- rhombohedral Ti2Se3 in R-3m, ε = +2% along [11-20], all other strain components zero: DFT-HSE06 calculated band gap 0.00 eV
- rhombohedral BaSrZr2O6 in R3m: DFT-HSE06 calculated band gap 4.89 eV
- rhombohedral Hg2Zn2S3Se in R3m, using the Cd2Zn2S3Se cell parameters: DFT-HSE06 calculated band gap 1.21 eV
- monoclinic CsK2Ag3C6 in C2/m: evGW0@r²SCAN calculated band gap 4.55 eV
- rhombohedral CuAlS2 (copper aluminum disulfide) in R3m: r²SCAN50 calculated band gap 5.00 eV [experiment: CuAlS2 (chalcopyrite, I-42d): band gap 3.5 eV]
- tetragonal Sr3TiGeO7 in I4mm, using the Sr3TiSnO7 cell parameters: HSEsol calculated band gap 3.25 eV
- Nb2GaC MAX phase in P63/mmc, +0.8% uniaxial strain along [11-20]: DFT-HSE06 calculated band gap 0.00 eV
- triclinic C18H22Al2O4Se2 in P-1: TASK calculated band gap 4.49 eV